Computed values

| Compound | Space group | Functional | Elastic stiffness coefficient c44 [GPa] | Poisson's ratio (Hill) | Longitudinal sound speed in the polycrystalline material [km/s] | Transverse acoustic velocity v_T in polycrystalline form [km/s] | Debye temperature Θ_D from the average sound velocity [K] |
|---|---|---|---|---|---|---|---|
| CaInP | P3m1, #156 | PET-OMat-S (machine-learned potential) | 19.54 | 0.248 | 4.299 | 2.488 | 276.0 |
| Au₅Cd | P-62m, #189 | PET-MAD-S 1.6 (machine-learned potential) | 22.23 | 0.399 | 2.916 | 1.196 | 153.3 |
| Zr3TaC2N2 | R-3m | PET-OMat-S (machine-learned potential) | 175.0 | 0.241 | 7.229 | 4.220 | 606.9 |
| Zn₂GeSiN₄ | I-42m, #121 | PET-OMat-S (machine-learned potential) | 131.6 | 0.255 | 7.681 | 4.407 | 654.3 |